AlZn(0001) slab (R$\bar{3}$m) | the study of adsorption in HSE06+D4 (starting from r2SCAN's structures) | HSE06+D4 adsorption energy of chlorine: -0.86 eV